Relaxed structures from a DFT study of interstitial H near the interface of amorphous HfO2 on monolayer WS2

They can include metastable forms and reference structures, such as a clean host or a free molecule. Learned potentials proposed many of the starting structures, and made any amorphous part.

A periodic cell (H9Hf46O96S32W16, charge -1), relaxed in r2SCAN+rVV10:
199
Lattice="12.6808 0 0 0 10.9819 0 0 0 19.6542" pbc="T T T"
S 7.683 1.376 1.427
S 9.322 4.142 1.438
S 1.367 1.41 1.51
S 4.51 1.435 1.531
S 10.886 1.409 1.499
S 12.472 4.144 1.486
S 6.065 4.159 1.506
S 1.369 6.898 1.492
S 4.51 6.903 1.549
S 7.665 6.884 1.484
S 10.869 6.883 1.456
S 2.954 9.668 1.504
S 6.096 9.656 1.515
S 9.283 9.65 1.479
S 12.477 9.653 1.462
S 2.951 4.149 1.553
W 7.711 3.233 2.926
W 9.266 0.499 3.024
W 10.871 3.249 3.048
W 9.272 5.959 3.013
W 12.454 5.982 3.041
W 1.362 8.73 3.047
W 7.683 8.721 3.04
W 10.886 8.721 3.009
W 2.933 0.503 3.089
W 6.118 0.509 3.057
W 12.458 0.48 3.057
W 1.343 3.235 3.085
W 4.535 3.269 3.141
W 2.926 5.989 3.096
W 6.088 5.956 3.112
W 4.522 8.747 3.079
S 1.326 1.396 4.637
S 10.836 1.401 4.605
S 7.69 1.473 4.579
S 9.224 4.139 4.576
S 12.429 4.174 4.628
S 1.335 6.91 4.63
S 7.715 6.901 4.607
S 10.84 6.889 4.566
S 2.929 9.644 4.639
S 9.288 9.626 4.553
S 12.453 9.619 4.59
S 6.128 9.658 4.63
S 4.533 1.396 4.657
S 2.913 4.164 4.671
S 4.514 6.922 4.65
S 5.95 4.265 4.856
H 4.965 4.843 5.723
H 8.972 10.1 6.675
H 11.308 7.43 6.89
H 8.966 3.387 7.158
O 2.481 2.045 7.257
O 11.877 10.653 7.286
O 12.031 2.566 7.364
O 12.139 7.505 7.379
O 9.123 10.757 7.366
Hf 10.691 1.185 7.531
H 6.286 5.391 7.5
O 1.568 4.755 7.635
O 6.676 6.278 7.591
O 3.618 6.612 7.665
O 4.289 9.78 7.842
O 8.913 2.807 7.938
O 5.314 3.854 7.86
O 1.887 9.771 7.992
Hf 3.086 0.516 8.337
O 5.156 1.077 8.288
Hf 3.571 4.715 8.283
Hf 1.016 2.845 8.36
O 10.996 4.973 8.369
Hf 12.633 9.279 8.421
O 7.543 8.95 8.498
Hf 0.084 5.814 8.583
Hf 6.588 2.568 8.683
Hf 3.233 8.212 8.663
Hf 5.959 10.187 8.868
O 1.277 7.501 9.091
O 7.484 0.651 9.271
O 1.025 1.103 9.318
Hf 7.184 7.024 9.292
O 10.433 0.715 9.44
O 9.096 6.414 9.445
O 10.688 8.83 9.434
Hf 9.08 10.039 9.414
O 2.961 3.186 9.606
O 7.457 4.394 9.59
Hf 9.588 4.381 9.628
O 5.277 8.072 9.604
O 0.577 4.248 9.928
O 3.679 5.543 10.175
O 3.153 0.169 10.342
O 0.424 9.691 10.381
O 5.937 2.518 10.549
O 12.166 6.531 10.468
O 11.104 3.175 10.6
O 3.039 8.279 10.795
O 5.775 10.552 10.805
O 8.419 8.517 10.87
O 8.541 2.632 11.025
Hf 10.193 7.335 10.963
O 6.482 6.211 11.126
Hf 1.153 0.511 11.21
Hf 0.858 7.923 11.201
Hf 10.293 1.548 11.33
Hf 4.598 6.951 11.326
O 8.863 10.904 11.333
O 10.234 5.321 11.404
Hf 7.091 1.047 11.452
Hf 2.919 3.988 11.458
Hf 6.826 4.145 11.58
Hf 12.178 4.661 11.655
Hf 4.021 10.168 11.879
O 1.495 5.428 11.988
O 1.774 2.292 12.114
O 12.027 0.747 12.218
O 11.618 8.251 12.154
O 4.863 4.245 12.296
O 5.225 8.586 12.511
O 2.057 10.229 12.513
Hf 8.243 9.277 12.784
O 9.265 7.376 13.011
O 4.528 0.608 13.078
O 6.844 2.421 13.064
O 8.185 4.662 13.054
O 1.496 7.875 13.06
O 3.743 6.543 13.166
O 7.127 10.863 13.21
O 9.791 1.684 13.315
O 12.292 3.569 13.39
O 9.938 9.816 13.545
O 2.771 4.018 13.703
O 12.179 6.142 13.672
Hf 1.78 6.065 14.015
Hf 11.044 7.928 14.089
Hf 11.164 0.351 14.16
Hf 1.317 2.587 14.163
O 6.013 5.944 14.208
Hf 8.523 3.003 14.31
Hf 8.046 6.272 14.414
Hf 5.021 7.741 14.362
O 7.18 8.302 14.418
Hf 1.597 9.442 14.408
Hf 5.89 0.877 14.48
Hf 4.63 4.46 14.468
O 12.239 9.576 14.576
O 1.705 0.535 14.688
O 3.549 9.088 14.861
O 4.776 2.493 15.151
Hf 11.555 4.77 15.193
O 9.986 6.156 15.155
O 0.933 4.557 15.346
O 12.43 1.753 15.368
O 1.36 7.525 15.405
O 10.177 3.26 15.482
O 7.799 4.516 15.529
O 3.431 5.822 15.498
O 7.514 1.78 15.571
O 5.7 10.28 15.688
O 10.171 0.528 15.831
O 9.911 8.697 15.896
O 2.255 2.59 16.129
O 11.976 6.549 16.425
O 5.237 7.784 16.389
O 7.845 6.913 16.49
O 5.281 4.496 16.608
Hf 7.076 8.872 16.628
Hf 1.272 0.716 16.738
O 1.633 9.666 16.666
Hf 3.892 9.505 16.873
Hf 11.21 2.084 17.062
Hf 4.224 2.46 17.118
Hf 10.157 7.101 17.132
O 11.818 4.085 17.179
O 8.068 10.515 17.174
O 3.334 0.526 17.313
Hf 1.219 3.981 17.318
Hf 0.817 7.726 17.273
O 12.06 0.116 17.425
Hf 7.196 5.057 17.354
Hf 10.244 10.174 17.382
Hf 7.731 1.54 17.548
Hf 3.8 5.988 17.474
O 3.055 7.91 17.821
O 5.783 1.564 17.936
O 1.617 5.922 17.866
O 0.535 2.208 18.029
O 11.584 8.458 17.953
O 3.24 3.999 18.064
O 9.738 1.26 18.211
O 7.826 3.424 18.159
O 9.156 5.649 18.24
O 5.641 9.424 18.162
O 8.919 8.494 18.262
O 5.668 6.065 18.521
H 5.831 10.273 18.588
H 9.524 4.899 18.723
H 5.821 6.743 19.189
H 8.789 8.33 19.203

A periodic cell (H9Hf46O96S32W16, charge -1), relaxed in r2SCAN+rVV10:
199
Lattice="12.6808 0 0 0 10.9819 0 0 0 19.6542" pbc="T T T"
S 0.95 1.096 1.497
S 4.13 1.114 1.505
S 7.311 1.118 1.52
S 2.532 3.853 1.482
S 5.707 3.865 1.494
S 8.892 3.874 1.524
S 12.038 3.869 1.487
S 0.955 6.618 1.493
S 4.116 6.605 1.499
S 7.311 6.623 1.529
S 10.468 6.628 1.518
S 2.544 9.361 1.499
S 5.717 9.353 1.536
S 12.049 9.368 1.515
S 10.471 1.12 1.561
S 8.876 9.379 1.584
W 0.951 2.942 3.036
W 2.54 0.204 3.071
W 5.712 0.206 3.083
W 8.878 0.225 3.122
W 12.069 0.199 3.096
W 4.115 2.955 3.067
W 7.29 2.959 3.065
W 10.476 2.972 3.088
W 2.54 5.678 3.059
W 5.705 5.691 3.067
W 8.887 5.705 3.084
W 12.06 5.701 3.06
W 0.963 8.441 3.065
W 4.123 8.435 3.066
W 7.281 8.437 3.106
W 10.486 8.443 3.093
S 0.969 1.13 4.636
S 4.123 1.122 4.635
S 2.53 3.859 4.621
S 5.69 3.871 4.635
S 8.872 3.877 4.646
S 12.079 3.887 4.622
S 0.973 6.605 4.624
S 4.118 6.591 4.626
S 7.287 6.599 4.643
S 10.482 6.605 4.645
S 2.546 9.35 4.636
S 8.88 9.34 4.649
S 12.077 9.346 4.641
S 7.275 1.145 4.661
S 10.487 1.146 4.665
S 5.691 9.353 4.66
H 3.883 4.639 6.115
H 8.994 10.132 6.72
H 11.341 7.474 7.049
O 2.505 2.009 7.16
H 9.086 3.446 7.181
O 12.143 2.602 7.335
O 12.036 10.701 7.292
O 12.23 7.552 7.417
O 9.268 10.784 7.375
Hf 10.826 1.208 7.538
H 6.45 5.465 7.512
O 1.639 4.827 7.608
O 6.8 6.371 7.621
O 3.741 6.768 7.618
O 5.553 3.967 7.857
O 4.414 9.856 7.867
O 9.031 2.868 7.961
Hf 3.746 4.819 8.037
O 2.021 9.841 8.031
Hf 3.211 0.588 8.335
O 5.29 1.162 8.282
Hf 1.156 2.906 8.296
O 11.178 4.998 8.423
O 7.656 9.041 8.505
Hf 0.096 9.336 8.462
Hf 0.234 5.892 8.601
Hf 6.735 2.656 8.695
Hf 3.378 8.281 8.723
Hf 6.078 10.275 8.896
O 1.405 7.577 9.11
O 7.62 0.723 9.285
O 1.164 1.207 9.336
Hf 7.308 7.123 9.316
O 3.139 3.274 9.431
O 9.236 6.489 9.441
O 10.811 8.905 9.449
Hf 9.201 10.113 9.435
O 10.573 0.777 9.451
O 7.598 4.488 9.616
O 5.392 8.146 9.644
Hf 9.712 4.453 9.663
O 0.863 4.312 10.033
O 3.718 5.702 10.091
O 3.284 0.221 10.339
O 0.56 9.753 10.41
O 12.268 6.601 10.468
O 6.068 2.612 10.559
O 11.277 3.264 10.606
O 5.912 10.652 10.831
O 3.162 8.335 10.872
O 8.54 8.603 10.873
O 8.699 2.721 11.013
Hf 10.312 7.416 10.969
O 6.634 6.32 11.138
Hf 1.289 0.583 11.216
Hf 2.868 4.133 11.234
Hf 0.993 7.959 11.233
O 9.001 0.011 11.345
Hf 10.441 1.636 11.327
O 10.346 5.395 11.431
Hf 4.703 6.92 11.368
Hf 7.231 1.15 11.454
Hf 6.914 4.259 11.574
Hf 12.293 4.764 11.679
Hf 4.148 10.201 11.867
O 1.58 5.662 11.973
O 1.881 2.393 12.073
O 12.158 0.831 12.229
O 4.933 4.522 12.191
O 11.736 8.329 12.158
O 5.382 8.645 12.495
O 2.202 10.336 12.538
Hf 8.368 9.385 12.786
O 6.939 2.546 13.05
O 9.383 7.479 13.018
O 4.638 0.647 13.089
O 8.284 4.775 13.054
O 1.585 8.002 13.103
O 7.27 0.005 13.221
O 9.92 1.795 13.309
O 3.854 6.679 13.258
O 12.42 3.675 13.392
O 10.065 9.919 13.55
O 2.853 4.157 13.617
O 12.286 6.242 13.691
Hf 1.885 6.177 14.029
Hf 1.456 2.703 14.134
Hf 11.165 8.039 14.09
Hf 11.295 0.46 14.16
O 6.126 6.069 14.229
Hf 8.644 3.119 14.29
Hf 4.7 4.605 14.402
Hf 8.166 6.379 14.42
Hf 5.172 7.894 14.364
O 7.326 8.422 14.436
Hf 1.721 9.56 14.424
Hf 5.988 0.989 14.457
O 12.359 9.687 14.592
O 1.835 0.654 14.688
O 3.671 9.195 14.876
O 4.89 2.64 15.098
Hf 11.671 4.879 15.21
O 10.106 6.273 15.168
O 1.044 4.659 15.344
O 12.56 1.864 15.361
O 1.485 7.632 15.432
O 7.635 1.895 15.541
O 10.294 3.369 15.48
O 7.938 4.628 15.537
O 3.496 5.848 15.54
O 5.834 10.375 15.663
O 10.292 0.641 15.829
O 10.038 8.809 15.902
O 2.397 2.715 16.11
O 5.365 7.898 16.407
O 12.096 6.642 16.455
O 7.968 7.034 16.512
O 5.403 4.6 16.621
Hf 7.204 8.998 16.621
Hf 1.411 0.836 16.732
O 1.758 9.783 16.683
Hf 4.015 9.615 16.878
Hf 11.342 2.194 17.055
Hf 4.361 2.6 17.081
Hf 10.278 7.208 17.141
O 11.945 4.186 17.19
O 8.199 10.633 17.192
O 3.469 0.646 17.288
Hf 1.355 4.094 17.309
Hf 7.3 5.17 17.347
Hf 0.945 7.832 17.289
O 12.186 0.238 17.435
Hf 10.379 10.282 17.363
Hf 7.858 1.666 17.503
Hf 3.915 6.086 17.487
O 3.182 8.02 17.834
O 5.907 1.658 17.893
O 1.741 6.027 17.896
O 0.686 2.323 18.029
O 11.717 8.57 17.954
O 3.37 4.098 18.085
O 9.854 1.414 18.201
O 7.896 3.536 18.176
O 9.285 5.731 18.238
O 5.775 9.592 18.157
O 9.08 8.614 18.276
O 5.776 6.189 18.545
H 5.952 10.486 18.495
H 9.663 4.944 18.647
H 5.947 6.966 19.09
H 8.964 8.554 19.232

A periodic cell (H9Hf46O96S32W16, charge -1), relaxed in r2SCAN+rVV10:
199
Lattice="12.6808 0 0 0 10.9819 0 0 0 19.6542" pbc="T T T"
S 10.91 7.03 1.427
S 1.374 7.087 1.382
S 4.584 7.111 1.437
S 3.002 9.842 1.446
S 9.332 9.836 1.439
S 12.511 9.831 1.412
S 1.411 1.598 1.509
S 4.558 1.599 1.509
S 7.726 1.58 1.467
S 10.924 1.59 1.494
S 2.986 4.276 1.509
S 6.131 4.295 1.504
S 9.339 4.287 1.499
S 12.524 4.287 1.494
S 7.729 7.045 1.451
S 6.158 9.838 1.472
W 2.976 6.18 2.896
W 12.496 0.634 3.033
W 6.16 0.653 3.047
W 9.318 0.663 3.023
W 7.735 3.396 3.048
W 9.322 6.145 3.014
W 6.132 6.158 3.021
W 12.523 6.156 2.997
W 1.406 8.889 2.976
W 4.576 8.905 3.018
W 7.738 8.887 2.999
W 10.932 8.882 2.964
W 2.984 0.649 3.055
W 1.442 3.403 3.125
W 4.538 3.397 3.12
W 10.927 3.402 3.073
S 1.448 7.038 4.54
S 10.917 7.066 4.536
S 9.345 9.771 4.52
S 12.509 9.755 4.545
S 1.372 1.517 4.613
S 4.581 1.529 4.633
S 10.893 1.54 4.614
S 7.74 1.566 4.611
S 6.17 4.342 4.618
S 9.322 4.331 4.609
S 12.497 4.357 4.625
S 4.518 7.037 4.555
S 7.731 7.069 4.57
S 2.974 9.78 4.581
S 6.168 9.786 4.6
S 3.006 4.089 4.9
H 3.008 2.967 5.749
H 8.964 10.07 6.683
H 11.349 7.398 6.843
H 8.962 3.365 7.171
O 2.439 1.973 7.301
O 11.853 10.608 7.301
O 12.018 2.534 7.404
H 6.254 5.392 7.388
O 12.145 7.461 7.389
O 9.1 10.729 7.374
Hf 10.678 1.15 7.546
O 6.673 6.25 7.565
O 1.556 4.692 7.66
O 3.614 6.562 7.662
O 5.274 3.808 7.806
O 8.897 2.77 7.939
O 4.267 9.725 7.858
O 1.868 9.711 8.011
O 5.124 1.029 8.291
Hf 3.554 4.679 8.3
Hf 3.059 0.446 8.365
Hf 0.993 2.794 8.42
O 10.977 4.928 8.386
Hf 12.612 9.234 8.438
O 7.525 8.91 8.505
Hf 0.066 5.767 8.591
Hf 6.544 2.535 8.674
Hf 3.219 8.152 8.674
Hf 5.941 10.144 8.873
O 1.268 7.44 9.112
O 7.455 0.62 9.272
O 0.987 1.041 9.349
Hf 7.159 6.973 9.279
O 10.664 8.792 9.441
Hf 9.058 10.002 9.421
O 10.411 0.68 9.45
O 9.071 6.371 9.451
O 2.945 3.143 9.627
Hf 9.561 4.34 9.639
O 7.424 4.353 9.582
O 5.26 8.018 9.608
O 0.564 4.21 9.96
O 3.653 5.508 10.186
O 3.127 0.125 10.364
O 0.408 9.633 10.401
O 5.907 2.483 10.543
O 12.136 6.49 10.47
O 11.083 3.138 10.614
O 3.026 8.234 10.81
O 5.751 10.508 10.808
O 8.398 8.482 10.876
O 8.518 2.601 11.031
Hf 10.166 7.297 10.968
O 6.467 6.167 11.125
Hf 1.125 0.457 11.241
Hf 0.843 7.863 11.215
Hf 10.269 1.51 11.342
Hf 4.585 6.905 11.34
O 8.835 10.871 11.336
Hf 7.062 1.012 11.45
O 10.205 5.282 11.415
Hf 2.884 3.954 11.471
Hf 6.801 4.106 11.581
Hf 12.147 4.627 11.676
Hf 4 10.119 11.893
O 1.465 5.405 12.001
O 1.746 2.25 12.128
O 11.997 0.701 12.233
O 11.594 8.202 12.162
O 4.836 4.213 12.297
O 5.215 8.542 12.521
O 2.041 10.182 12.536
Hf 8.214 9.237 12.789
O 9.238 7.337 13.018
O 4.503 0.566 13.084
O 6.817 2.385 13.062
O 8.158 4.626 13.057
O 1.468 7.836 13.08
O 3.717 6.506 13.175
O 7.101 10.827 13.21
O 9.766 1.645 13.324
O 12.266 3.531 13.403
O 9.908 9.777 13.551
O 2.744 3.98 13.711
O 12.153 6.102 13.688
Hf 1.754 6.027 14.032
Hf 11.015 7.891 14.095
Hf 11.133 0.31 14.178
Hf 1.29 2.547 14.177
O 5.99 5.905 14.21
Hf 8.499 2.969 14.31
Hf 8.022 6.235 14.421
Hf 4.996 7.699 14.373
O 7.157 8.264 14.428
Hf 1.57 9.399 14.428
Hf 5.866 0.836 14.484
Hf 4.607 4.42 14.472
O 12.211 9.536 14.585
O 1.677 0.493 14.701
O 3.526 9.046 14.874
O 4.749 2.452 15.152
Hf 11.53 4.732 15.212
O 9.965 6.124 15.165
O 12.402 1.713 15.377
O 0.909 4.516 15.361
O 1.33 7.483 15.426
O 10.15 3.223 15.491
O 7.777 4.479 15.532
O 3.411 5.785 15.502
O 7.491 1.741 15.566
O 5.678 10.24 15.696
O 10.139 0.491 15.847
O 9.883 8.663 15.91
O 2.229 2.547 16.138
O 5.217 7.741 16.396
O 11.953 6.5 16.456
O 7.821 6.873 16.499
O 5.262 4.453 16.606
Hf 7.057 8.833 16.633
O 1.611 9.624 16.683
Hf 1.25 0.674 16.751
Hf 3.873 9.463 16.886
Hf 11.186 2.042 17.074
Hf 4.204 2.416 17.121
Hf 10.135 7.068 17.143
O 11.793 4.04 17.193
O 8.043 10.476 17.186
O 3.315 0.486 17.32
Hf 1.196 3.938 17.332
Hf 0.796 7.683 17.298
O 12.035 0.076 17.431
Hf 7.175 5.017 17.358
Hf 10.22 10.135 17.405
Hf 7.715 1.504 17.54
Hf 3.779 5.945 17.476
O 3.036 7.866 17.827
O 5.772 1.531 17.935
O 1.601 5.876 17.877
O 0.51 2.164 18.039
O 11.562 8.426 17.962
O 3.223 3.956 18.061
O 9.715 1.215 18.228
O 7.822 3.387 18.155
O 5.624 9.368 18.17
O 9.132 5.617 18.251
O 8.899 8.459 18.281
O 5.644 6.015 18.523
H 5.823 10.204 18.616
H 9.503 4.859 18.717
H 5.778 6.719 19.171
H 8.746 8.249 19.209

A periodic cell (H9Hf46O96S32W16, net moment 1 μB), relaxed in r2SCAN+rVV10:
199
Lattice="12.6808 0 0 0 10.9819 0 0 0 19.6542" pbc="T T T"
S 7.65 1.45 1.427
S 10.868 6.891 1.45
S 12.487 9.66 1.45
S 1.355 1.426 1.487
S 4.518 1.436 1.498
S 10.855 1.407 1.531
S 9.29 4.148 1.494
S 2.937 4.176 1.512
S 6.1 4.173 1.49
S 12.449 4.154 1.485
S 1.365 6.908 1.478
S 4.512 6.942 1.516
S 7.688 6.922 1.47
S 2.964 9.67 1.48
S 6.114 9.685 1.51
S 9.305 9.698 1.497
W 12.475 0.467 3.048
W 7.683 3.244 3.046
W 6.111 6.01 3.049
W 9.274 5.999 3.028
W 12.448 5.994 3.037
W 1.371 8.742 3.032
W 7.697 8.749 3.038
W 10.926 8.718 3.008
W 2.935 0.512 3.052
W 6.127 0.54 3.063
W 9.163 0.571 3.053
W 1.35 3.261 3.062
W 4.522 3.265 3.065
W 10.868 3.258 3.071
W 2.942 6.007 3.066
W 4.534 8.767 3.068
S 9.312 9.649 4.547
S 1.337 1.413 4.591
S 4.52 1.429 4.623
S 10.83 1.396 4.62
S 2.946 4.183 4.634
S 6.115 4.186 4.615
S 9.272 4.18 4.615
S 12.45 4.184 4.623
S 1.354 6.918 4.612
S 4.538 6.928 4.622
S 7.704 6.927 4.601
S 10.854 6.907 4.58
S 12.477 9.623 4.586
S 2.941 9.66 4.619
S 6.132 9.671 4.63
S 7.652 1.467 4.679
H 2.185 1.982 6.351
H 8.989 10.095 6.674
H 11.338 7.455 6.86
H 8.985 3.403 7.162
O 2.491 2.127 7.266
O 11.905 10.67 7.291
O 12.075 2.553 7.423
H 6.27 5.424 7.412
O 12.154 7.525 7.375
O 9.145 10.745 7.372
Hf 10.696 1.19 7.515
O 6.677 6.292 7.572
O 3.603 6.603 7.646
O 1.542 4.726 7.674
O 5.294 3.854 7.811
O 8.935 2.821 7.941
O 4.281 9.791 7.896
O 1.906 9.788 8.025
O 5.13 1.084 8.309
Hf 3.565 4.716 8.278
Hf 3.104 0.486 8.428
O 11.03 4.963 8.39
Hf 12.635 9.296 8.438
O 7.547 8.956 8.509
Hf 0.935 2.909 8.56
Hf 0.08 5.862 8.582
Hf 6.579 2.591 8.677
Hf 3.246 8.192 8.683
Hf 5.976 10.192 8.888
O 1.286 7.518 9.1
O 7.478 0.669 9.26
O 1.085 1.088 9.33
Hf 7.187 7.016 9.278
O 10.441 0.733 9.432
O 9.106 6.412 9.44
O 10.701 8.842 9.434
Hf 9.093 10.049 9.415
O 2.948 3.147 9.585
O 7.454 4.398 9.577
Hf 9.591 4.383 9.639
O 5.277 8.05 9.605
O 0.601 4.294 10.003
O 3.668 5.528 10.162
O 3.182 0.146 10.376
O 0.433 9.695 10.396
O 5.939 2.531 10.545
O 12.163 6.548 10.468
O 11.138 3.187 10.607
O 3.05 8.256 10.815
O 5.791 10.55 10.821
O 8.432 8.529 10.871
O 8.558 2.654 11.018
Hf 10.191 7.346 10.969
O 6.499 6.212 11.12
Hf 0.862 7.922 11.22
Hf 1.157 0.489 11.25
Hf 10.304 1.559 11.331
Hf 4.607 6.918 11.344
O 8.868 10.922 11.327
O 10.227 5.329 11.415
Hf 7.1 1.063 11.454
Hf 2.903 3.989 11.465
Hf 6.832 4.157 11.582
Hf 12.162 4.696 11.72
Hf 4.051 10.141 11.92
O 1.502 5.448 12.008
O 1.778 2.29 12.11
O 12.033 0.745 12.219
O 11.619 8.256 12.158
O 4.857 4.287 12.275
O 5.261 8.564 12.507
O 2.074 10.22 12.527
Hf 8.243 9.283 12.788
O 9.267 7.383 13.015
O 4.536 0.6 13.094
O 6.844 2.436 13.059
O 8.188 4.67 13.058
O 1.485 7.878 13.08
O 3.744 6.559 13.187
O 7.137 10.878 13.212
O 9.798 1.694 13.312
O 12.293 3.559 13.403
O 9.938 9.821 13.548
O 2.782 4.013 13.692
O 12.166 6.128 13.657
Hf 1.793 6.07 14.033
Hf 11.042 7.937 14.097
Hf 11.162 0.358 14.171
Hf 1.324 2.587 14.176
O 6.019 5.946 14.21
Hf 8.53 3.012 14.316
Hf 8.054 6.278 14.422
Hf 5.039 7.747 14.374
O 7.19 8.309 14.428
Hf 1.599 9.441 14.429
Hf 5.903 0.88 14.494
Hf 4.638 4.464 14.476
O 12.241 9.583 14.578
O 1.709 0.538 14.691
O 3.561 9.093 14.856
O 4.785 2.498 15.151
Hf 11.556 4.774 15.211
O 9.992 6.163 15.162
O 0.938 4.558 15.347
O 12.437 1.756 15.376
O 1.367 7.525 15.419
O 10.182 3.264 15.49
O 7.806 4.523 15.534
O 3.43 5.805 15.509
O 7.524 1.785 15.572
O 5.708 10.278 15.693
O 10.175 0.534 15.839
O 9.922 8.703 15.904
O 2.264 2.594 16.13
O 11.983 6.554 16.429
O 5.244 7.781 16.396
O 7.855 6.92 16.502
O 5.289 4.499 16.615
Hf 7.089 8.879 16.637
Hf 1.28 0.719 16.746
O 1.642 9.667 16.67
Hf 3.901 9.508 16.877
Hf 11.219 2.087 17.073
Hf 4.233 2.463 17.121
Hf 10.166 7.108 17.145
O 11.826 4.089 17.189
O 8.076 10.522 17.179
O 3.343 0.528 17.315
Hf 1.228 3.985 17.323
Hf 0.825 7.727 17.289
O 12.069 0.12 17.431
Hf 7.206 5.063 17.36
Hf 10.252 10.179 17.392
Hf 3.809 5.989 17.481
Hf 7.741 1.548 17.553
O 3.064 7.911 17.826
O 5.792 1.568 17.932
O 1.625 5.922 17.877
O 0.546 2.213 18.035
O 11.597 8.459 17.965
O 3.251 3.999 18.072
O 9.747 1.263 18.219
O 7.836 3.43 18.163
O 9.169 5.648 18.245
O 5.651 9.418 18.169
O 8.937 8.505 18.273
O 5.677 6.072 18.534
H 5.843 10.263 18.603
H 9.539 4.886 18.707
H 5.839 6.821 19.12
H 8.825 8.395 19.225
